Ni$_5$Pt$_4$Mn in P4/m, neutral missing nickel atom (VNi) (next to 4 Ni and 8 Pt), 30 atoms per supercell | optPBE-vdW | N(E) within ~0.4 eV of E$_F$: 1.347 states/eV per atom | spin polarization near the Fermi level: -12.30 % | cell spin magnetic moment: 21.12 Bohr magnetons | largest atomic spin magnetic moment: 3.335 Bohr magnetons